Crystal  Symmetry  System  Theory  Remark  Result
near-interface indium dangling bond (backed by two phosphorus atoms and one oxygen atom) in a stack of Al₂O₃ on indium-terminated InP(001)  -  0.5 Å into the InP from interface 1, the upper cation-terminated (001) face of InP against Al2O3, total charge 0, reaction: In-H → bare In + H on a nearby anion  HSE06  one path at one site in one model; not checked against measurements  forward activation energy 0.98 eV; reverse reaction barrier 0.52 eV; reaction energy ΔEr (EFS − EIS) 0.47 eV
a-In–Ga–Zn–O with cation ratio In:Ga:Zn = 5:1:6  -  O atom (bonded to 2 In and 2 Zn; to 2 In and 1 Zn without the defect; 2.60 Å from the defect) at interstitial H (charge +1; as a hydroxyl; nearest metals Zn at 2.2 Å, In at 2.5 Å, Zn at 2.5 Å, In at 2.5 Å and In at 2.6 Å)  HSE06 on r²SCAN geometries  such values missed their lab check; a learned potential made the glass  ¹⁷O quadrupole coupling C_Q (eQV_zz/h) -2.52 MHz
bare α-Al2O3(0001)  -  reaction WCl5 → WCl4* + Cl* (dissociative adsorption), calculated in a cell of 1.37 square nanometers  r²SCAN+rVV10  -  slab HOMO energy vs. vacuum before reaction -6.70 eV; position of the initial slab's lowest empty electronic state relative to E_vac -1.34 eV; change in outward dipole moment per cell from the initial surface to the transition state -0.56 e Å
PtAl₂  Fm-3m  Mo in solid solution, Δμi ≤ 0 and vacancy E_f ≥ 0 as the only bounds on the rich limits, no limits from other compounds  RPBE on r²SCAN geometries  the same calculation in r2SCAN missed its lab check  Pt-rich equilibrium activation enthalpy of diffusion via V_Al, with its most stable site as the zero of energy 2.10 eV; equilibrium Ea for Al-vacancy-assisted diffusion from the ground-state site, Al-rich 4.07 eV
interstitial H atom near the interface of In₀.₅Ga₀.₅As strained in-plane to InP(001)  -  in InP, 1.1 Å from interface 1, +1 charge state attached to 1 P, -1 charge state attached to 2 In  TASK  one site in one model; a metastable level in HSE06; the same calculation in HSE06 missed its lab check  E(0/-1) − EV, with EV of In₀.₅Ga₀.₅As 0.37 eV
silicon monovacancy near the interface of SiO₂ with the (111) face of silicon  -  4.0 Å into the Si from interface 1, at a site bonded to 4 Si  TASK  one site in one model; shallow levels aren't counted; a nearby site is lower; a lower state of another sort isn't counted  stable defect charge at EF − EV = 0, with EV that of Si 0.00 e; stable charge state with the Fermi level at the conduction band minimum of Si -2 e
the aqueous cleavage of the Ge-H bond of Ge(GeH3)3-H (a cluster model of germanium) by water (helped by NH3)  -  3 further explicit waters, etchant at 1 mol/L, direct path with no adduct  ωB97M-V/C-PCM//B3LYP-D4  this method missed its lab check  Gibbs free energy of association of the separated reactants into the reactant complex at 25 °C 46.1 kJ/mol; ΔG‡ vs. separated reactants (Ge–O formation, Ge–H cleavage, H transfer, 25 °C) 159.2 kJ/mol; product-complex free energy at 25 °C, referenced to the free reactants 41.0 kJ/mol
polar orthorhombic (Pca21) HfO2 with Si on 3.12% of the cation sites and Ce on 3.12% of the cation sites  -  stress-free, one quasi-random Hf30SiCeO64 cell, uniform polarization reversal with the polar and spacer layers swapping roles  PBEsol  the same calculation in r2SCAN+rVV10 missed its lab check; another path to the same state is lower; real films switch at far lower fields  intrinsic switching field from the maximum slope of the energy path, forward 12.6 MV/cm; intrinsic coercive field from max. dE/dP along the path, backward switching 13.0 MV/cm
Mg_Ga with added H near the a-SiO₂/a-InGaZnO₄ interface  -  a-InGaZnO₄ side of interface 1, d = 2.7 Å  r2SCAN  one site in one model; one charge is only metastable; the glass itself may hold the carrier; involves a charge at which the stack's own anions bond to each other; the same calculation in HSE06 missed its lab check  (+2/0) charge transition level above the a-InGaZnO₄ VBM -0.12 eV
a-In–Ga–Zn–O with cation ratio In:Ga:Zn = 4:1:1  -  Zn atom (bonded to 4 O at 1.88 to 2.00 Å), quenched, defect-free, sample ID 5  r²SCAN with semicore states  such values missed their lab check; a learned potential made the glass  C_Q(⁶⁷Zn) -19.9 MHz
amorphous In-Ga-Zn oxide (In:Ga:Zn = 2:1:3)  -  Zn atom (bonded to 4 O; 3.82 Å from the defect) (the higher in shift of 2 such) at interstitial H (charge +1; as a hydroxyl; nearest metals Ga at 2.4 Å, In at 2.5 Å, Zn at 2.6 Å, Zn at 2.7 Å and In at 3.2 Å)  r2SCAN  not checked against measurements; a learned potential made the glass; includes a lasting rearrangement of the glass; without the cell's charged background, about 0.2 eV higher per unit of positive charge; with the core hole its sign may differ  initial-state chemical shift of the Zn 1s binding energy from its mean in the defect-free film -0.15 eV; ΔEB(Zn 1s, initial state) with respect to the same site in the defect-free cell -0.05 eV
bare Re(0001) substrate  -  ordered monolayer of the carboxylic acid C11H5F17O2 (R-COOH → RCOO* + ½ H2, R = 1H,1H,2H,2H-perfluorodecyl)  BEEF-vdW on rev-vdW-DF2 geometries  not checked against measurements; a small difference, which magnifies errors  energy change per molecule added on taking the packing density from 2.54 to 3.05 per nm² (negative if energy is released) -2.2 eV; energy change per molecule added on taking the packing density from 3.05 to 3.81 per nm² (negative if energy is released) -1.8 eV